1. Zn3CuSc2 (space group R-3m): PBEsol Allen–Dynes logarithmic average frequency 15.0 meV, intrinsic London penetration depth 56 nm, clean-limit coherence length 645 nm, λ × mean-squared phonon energy 132 meV², μ₀H_c(0 K) 7 mT
2. K2RhInH6 (space group Fm-3m): r2SCAN DOS effective mass of electrons m_de 4.31 m0, lightest principal electron mass 0.26 m0, largest principal value of the conduction-band effective mass tensor 0.26 m0, energy of the next band above the CBM at the same k-point, relative to the CBM 1.10 eV, DOS effective mass m_d* for holes 0.29 m0, smallest principal effective mass of holes 0.08 m0